According to a mean-field microkinetic model on RPBE//rev-vdW-DF2 (worse than guessing on published processes), the thermal Ir ALD process (precursor: Ir(C2H4)2(C5H5), reactant: O2, substrate: Ir(211)) (doses: 10 Pa for 2 s then 100 Pa for 10 s, with 5 s purges) (remark: this model missed its lab check; every site acts as a step edge in the model; the precursor already loosens a ligand as it lands; the model has no sink for the precursor's carbon, so any that stays limits growth; etching, with solid C favoured; that may be false, as this functional puts deposition too far uphill; not yet steady; etching may be this functional's error) has a net Ir gain per ALD cycle at a substrate temperature of 100 °C of -0.33 atoms/nm².